DFT results

At the HSE06 hybrid DFT level, hexagonal Sr2Ag8ZnHg (P-6m2) shows a shear sound speed (polycrystalline) of 1.717 km/s and a θD^el of 203.1 K. At the r2SCAN meta-GGA level, monoclinic MgP4 (P21/c) (at p = 10 GPa) (remark: without LO-TO splitting) shows a top zone-centre optical mode of 526 cm^-1. At the r2SCAN meta-GGA level, hcp Ag (P63/mmc) (-2% equibiaxial strain in (11-20)) shows a lowest Γ-point phonon frequency excluding acoustic modes (imaginary reported as negative) of 65.27 cm^-1. At the PET-OMAD-S (machine-learned potential) level, monoclinic Al3P2As (C2/m) shows a bulk elastic modulus of 70 GPa. At the PBEsol+D3 level, Sr2CaSbBr2Cl (P4/mmm) shows a θD^el of 232.2 K. According to rSCAN, Na3LuBr6 (R3) (remark: doubtful: it includes the strain energy of another functional's geometry) has an E_form of -2.0 eV atom⁻¹. At the MACE-MPA-0 (machine-learned potential) level, hexagonal TiAg2 (P6/mmm) shows a bulk elastic modulus of 88 GPa. According to PET-OMat-S+D3(BJ) (machine-learned potential), trigonal TlSiS3 (P-31m) has a C44 of 4.92 GPa and a polycrystalline Poisson's ratio ν (Hill average) of 0.279. According to r2SCAN meta-GGA, rhombohedral NaLi2BiBr6 (R-3) has a hole eff. mass (directional harmonic avg.) of 2.190 m0. At the optPBE-vdW level, MgCuIn (F-43m) shows a C44 of 21.57 GPa, a polycrystalline Poisson's ratio ν (Hill average) of 0.317, a longitudinal wave velocity of the polycrystalline aggregate of 3.966 km/s, a shear sound speed (polycrystalline) of 2.053 km/s and a θD^el of 248.6 K. According to BEEF-vdW, trigonal SnPb3Ge4 (P3m1) has an E_form of 0.2 eV atom⁻¹. According to r2SCAN meta-GGA, orthorhombic Mg3ZnCd (Imm2) (at p = 1.5 GPa) has a maximum distance from Mg to its first-shell neighbors of 3.334 Å and a volume change of -2.876 %.